Computed values

- c-BN, Mg–vacancy complex (Mg_B–V_N), charge -1, spin 1/2, about Cs symmetry, nucleus: Mg with 3 N at 1.93 to 1.95 Å, part of the defect, 2.28 Å from the atom with the most spin: DD-PBE0 on HSE06 geometries quadrupole coupling eQVzz/h of ²⁵Mg -12.3 MHz, net spin on the atom (in its Voronoi cell) 0.083 electrons
- Si dangling bond (backed by two Si and one O) with added NH2 near the interface of HfO2/SiO2 on Si(001), d = 0.5 Å into Si, interface 4: lower Si(001)/SiO2: DFT-r2SCAN (remark: one site in one model; its depth differs with its charge; this method missed its lab check) N-H bond length (charge state 0) 1.009 Å, harmonic N-H stretch wavenumber (charge state 0) 3594 cm-1, anharmonic N-H stretch wavenumber (charge state 0) 3451 cm-1, harmonic N-D stretch wavenumber (charge state 0) 2626 cm-1, anharmonic N-D stretch wavenumber (charge state 0) 2549 cm-1
- reaction Al(CH3)2(Cp)* → Al(CH3)(Cp)* + CH3* on Al-terminated D023-ZrAl3(110): r2SCAN+rVV10//rev-vdW-DF2 (remark: this method puts whole depositions too far uphill) reaction energy (each species adsorbed separately) 0.04 eV
- amorphous Ga-Zn oxide (Ga:Zn = 1:2), O atom (bonded to 1 Ga and 2 Zn; 3.44 Å from the defect) at interstitial H (charge +1; as a hydroxyl; nearest metals Ga at 2.4 Å, Zn at 2.4 Å, Zn at 2.5 Å, Zn at 2.9 Å and Zn at 3.0 Å): DFT-r2SCAN (remark: such values missed their lab check; a learned potential made the glass; includes a lasting rearrangement of the glass) quadrupole coupling C_Q of ¹⁷O 5.12 MHz, field-gradient asymmetry η 0.82
- cyclo[CCCH2CH2CCCH2CH2] surface species on iridium (100): optB88-vdW//rev-vdW-DF2 (remark: the same calculation in rev-vdW-DF2 missed its lab check) formation energy (against CH4(g) and H2(g)) 6.07 eV
- Ru(MeCp)2 adsorbed on Ru(0001) precovered with 7.5 NH per nm², 1.59 nm² of surface per periodic cell: RPBE//rev-vdW-DF2 (remark: the same calculation in rev-vdW-DF2 missed its lab check on clean surfaces; the layer has a lower arrangement that the search missed; it binds differently on the clean surface) change in adsorption energy from the clean surface (positive if weaker) -0.18 eV
- an O vacancy with added S near the interface of SiO2 on the polar faces of 4H-SiC, 0.9 Å into the amorphous SiO2 from interface 1, the Si face, (0001), of 4H-SiC against SiO2: HISS (remark: one site in one model; shallow levels aren't counted) stable charge across the gap of 4H-SiC 0.00 e
- cubic Y2O3 in Ia-3, vanadium (V, which isn't a vacancy) on Y's site, on the Y site with 6 O neighbours at a mean 2.28 Å, net spin 1 μB at charge +3 and 0 μB at charge +2: DFT-r2SCAN (remark: one charge would lose its carrier to a band; such values missed their lab check) effective phonon energy (charge +3, along the +3/+2 configuration coordinate) 25 meV, relaxation energy (charge +2, from the geometry of charge +3) 1.18 eV, Huang Rhys factor (charge +2, from the geometry of charge +3) 37, effective phonon energy (charge +2, along the +3/+2 configuration coordinate) 27 meV, emission width at 0 K (electron capture at charge +3) 0.53 eV
- α-cristobalite SiO2(101) with 4.9 single silanols per nm², band of the bend of CH bonded to two C and Ru (the 2nd highest in wavenumber of 5 such; one mode per cell) at the reacting site before the step O-Ru(C5H5)* + HCOOH → O-Ru(O2CH)* + CpH (earlier: RuCp2 binds at O-H and loses Cp as CpH), 1.6 nm² cell: r2SCAN+rVV10 (remark: not checked against measurements) infrared intensity (per cell, field normal to the surface) 0.0 km/mol
- F-terminated Ge(100)-(2×1) (one F per dimer atom), etch step (*Ge)2GeF2 + H(g) → (*Ge)GeHF2 + *Ge• (H• breaking the Ge-Ge back bond; once the site has reacted with 1 F2), computational cell spanning 1.28 nm² in the surface plane: HSE06-D3(BJ)//r2SCAN+rVV10 (remark: not checked against measurements) reaction energy (from the separated reactants to the product) -1.25 eV, reaction energy (from the separated reactants to the product, at the best site found) -1.31 eV
- N on Si's site with added H near the interface of nitrided SiO2 on Si(001), in the silicon, 2.6 Å away from interface 1: DFT-HSE06 (remark: one site in one model; includes a wider rearrangement of the stack; its rebonding leaves an atom further out short of a bond; the passivant doesn't stay bonded at the defect; not checked against measurements) binding energy (positive if bound) relative to interstitial H 8.6 Å into the Si (Fermi level at the VBM of Si) 2.63 eV
- clean RuAl(110) surface, C atom (in C12H13Ru; bonded to 2 C and Ru, and to Ru of the surface) of reacted (benzene)(1,3-cyclohexadiene)ruthenium (split into C12H13Ru (on Al and Ru) and H (on Ru)), coverage 1.00 × 10¹⁴ cm⁻²: r2SCAN ΔSCF on r2SCAN+rVV10 geometries (remark: not checked against measurements; other products may be lower) core-level C 1s binding-energy shift (relative to C bonded to H, 2 C and Ru in gaseous Ru(C6H6)(chd), C-C 1.42 to 1.43 Å, C-Ru 2.13 Å, after adding the adsorbate-free surface's work function) -0.79 eV, initial-state part of the C 1s shift (relative to C bonded to H, 2 C and Ru in gaseous Ru(C6H6)(chd), C-C 1.42 to 1.43 Å, C-Ru 2.13 Å, after adding the adsorbate-free surface's work function) 1.89 eV, final-state (screening) part of the C 1s shift (relative to C bonded to H, 2 C and Ru in gaseous Ru(C6H6)(chd), C-C 1.42 to 1.43 Å, C-Ru 2.13 Å, after adding the adsorbate-free surface's work function) -2.68 eV
- ZrO2 in the polar orthorhombic Pca2_1 structure with Se substituted on 3.12% of the anion sites, shift-across path via Pbcm (O crosses the cation planes), homogeneous reversal, Zr32O62Se2 cell, zero stress: r2SCAN+rVV10 (remark: this method missed its lab check; real films switch at far lower fields) intrinsic coercive field from the path's steepest slope (forward) 9.8 MV/cm, intrinsic coercive field from the path's steepest slope (backward) 9.8 MV/cm
- a-Ga-Zn-O (cation ratio Ga:Zn = 2:1), O atom (bonded to 1 Ga and 3 Zn at 1.89 to 2.33 Å), quenched structure 7, no defects: r2SCAN with semicore states (remark: such values missed their lab check; a learned potential made the glass) quadrupole coupling C_Q of ¹⁷O 3.68 MHz
- amorphous In-Ga-Zn oxide (In:Ga:Zn = 2:1:1), O atom (bonded to 1 In, 2 Ga and 1 Zn; 2.78 Å from the defect) at an O vacancy (charge +2; the missing O was bonded to 2 In and 1 Ga; nearest metals In at 2.0 Å, In at 2.3 Å, Ga at 2.5 Å, In at 3.1 Å and In at 3.4 Å): DFT-r2SCAN (remark: such values missed their lab check; a learned potential made the glass; includes a lasting rearrangement of the glass) quadrupole coupling C_Q of ¹⁷O 2.51 MHz, field-gradient asymmetry η 0.67
- a-Ga-Zn-O (cation ratio Ga:Zn = 1:1), Ga atom (with a share of the trapped electrons; neighbours O at 1.85, 1.86 and 2.13 Å; nearest metal Ga at 2.41 Å; 2.76 Å from the defect) at interstitial H (charge -1; as a hydroxyl; nearest metals Zn at 2.2 Å, Zn at 2.5 Å, Ga at 2.7 Å, Ga at 2.8 Å and Ga at 3.0 Å): DFT-r2SCAN (remark: such values missed their lab check; a learned potential made the glass; metals trap two of the electrons) quadrupole coupling C_Q of ⁷¹Ga 34.4 MHz, field-gradient asymmetry η 0.70
- amorphous In-Ga oxide (In:Ga = 1:2), Ga atom (bonded to 4 O; 3.67 Å from the defect) at an O vacancy (charge +2; the missing O was bonded to 2 In and 1 Ga; nearest metals In at 2.2 Å, In at 2.3 Å, Ga at 2.8 Å, Ga at 3.3 Å and Ga at 3.5 Å): DFT-r2SCAN (remark: not checked against measurements; a learned potential made the glass; includes a lasting rearrangement of the glass; without the cell's charged background, about 0.2 eV higher per unit of positive charge; with the core hole its sign may differ) initial-state Ga 1s binding-energy shift (relative to its element's mean in the defect-free film) -0.40 eV, initial-state Ga 1s binding-energy shift (relative to the same atom without the defect) -0.21 eV
- a-InGaZnO4 at a low density of 4.75 g/cm³, O atom (neighbours Ga at 1.82 Å (which has 4 O), In at 2.12 Å (5 O), In at 2.14 Å (3 O); 3.41 Å from the defect) at an O vacancy holding one H (charge 0; as H on metal; the missing O was bonded to 2 In and 1 Ga; nearest metals Ga at 1.8 Å, In at 2.3 Å, Zn at 2.9 Å, In at 3.0 Å and Ga at 3.1 Å): DFT-r2SCAN (remark: not checked against measurements; a learned potential made the glass; this form is never the stable one in HSE06) isotropic ¹⁷O hyperfine coupling -94.0 MHz, principal ¹⁷O hyperfine value (smallest in size) -83.0 MHz, principal ¹⁷O hyperfine value (middle in size) -83.0 MHz, principal ¹⁷O hyperfine value (largest in size) -115 MHz
- amorphous Si2N2O with 1.7 NH2, 3.4 OH and 3.4 NH per nm², O atom (bonded to N of the surface; accepting an H bond from O) of reacted O3 (split into O2 (on Si) and H2NO (with NH2 from the slab, with no bond to the surface)), coverage 0.85 per nm²: HSE06 ΔSCF on r2SCAN+rVV10 geometries (remark: its lab check passed, but had no case like this; one small patch, and a learned potential made the glass; the surface is metastable, as it has a lower form; other products may be lower; less sure, as electrons probably drifted into a level that the hole pulls down) core-level O 1s binding energy (from the vacuum level of the adsorbate-free surface, calibrated to one measured line) 538.64 eV, core-level O 1s binding-energy shift (relative to the substrate's own line) 2.32 eV
- aqueous oxidation of the Si-Sb bond of SiF3-SbH2 (a cluster model of antimony-doped silicon) by peracetic acid, with 3 extra water molecules treated explicitly, 1 mol L⁻¹ etchant, oxidation via a multistep mechanism: LC-ωPBE-D3(BJ)/SMD//B3LYP-D4 (remark: this method missed its lab check) Gibbs energy of the reactant complex relative to the separated reactants (25 °C) 30.3 kJ/mol, Gibbs energy of the first transition state relative to the separated reactants (Si-O forms and H transfer, 25 °C) 40.1 kJ/mol, Gibbs energy of the intermediate relative to the separated reactants (adduct, 25 °C) 29.4 kJ/mol, Gibbs energy of the second transition state relative to the separated reactants (Si-O forms, Sb-O forms, Si-Sb breaks, O-O breaks and H transfer, 25 °C) 60.7 kJ/mol, Gibbs energy of the product complex relative to the separated reactants (25 °C) -415.9 kJ/mol
- bare Rh(111), band of the symmetric Rh-O stretch of O bonded to C and three Rh (mixed with the skeletal bend at Rh bonded to O and 9 Rh; one mode per cell) at the reacting site before the step OMe* + H* → MeOH (earlier: MeOH dissociates at a bond to H), 1.0 nm² cell: r2SCAN+rVV10 (remark: such values missed their lab check in r2SCAN+rVV10) harmonic wavenumber 331 cm-1, harmonic wavenumber with D in place of H 316 cm-1
- hydroxylated α-Al2O3(0001) surface with 5.1 terminal and 5.1 bridging OH groups per nm², Hf atom (bonded to 4 Cl, and to 2 O of the surface) of intact adsorbed HfCl4, coverage 0.73 × 10¹⁴ cm⁻²: PBEsol ΔSCF on r2SCAN+rVV10 geometries (remark: not checked against measurements; a bond of the surface opens; less sure for a transition metal in a compound) core-level Hf 4f7/2 binding-energy shift (relative to Hf bonded to 4 Cl in gaseous HfCl4) -0.78 eV
- (01-12) surface of InF3, ligand transfer F* + AlCl(CH3)2 → Cl* + AlF(CH3)2, which hands Cl to a top In atom (originally bonded to 6 F; already with 1 Cl in place of as many F), simulation cell with a 1.17 nm² cross-section parallel to the surface: ωB97M-V//r2SCAN+rVV10 (remark: not checked against measurements; other bonds change too) reaction energy (from the most strongly bound state found to the separated products) 2.38 eV
- a-In-Ga-O (cation ratio In:Ga = 1:5), 12 O atoms (those within 4 Å of the defect) at an O vacancy (charge 0; the missing O was bonded to 1 In and 2 Ga; nearest metals Ga at 1.4 Å, In at 2.0 Å, Ga at 2.7 Å, Ga at 2.9 Å and Ga at 3.3 Å): DFT-r2SCAN (remark: not checked against measurements; a learned potential made the glass) mean initial-state O 1s binding-energy shift (relative to the same atoms without the defect) 0.07 eV